Simulation summary

4H-SiC, Ti_{Si}–C_{Si}, polytype 4H, defect charge -1, local symmetry C1 / HSE06 at r²SCAN's lattice / mean separation of the defect's carbon atom from 2 neighbouring carbon atoms in a cell of 96 lattice sites sampled at one k-point 1.620 Å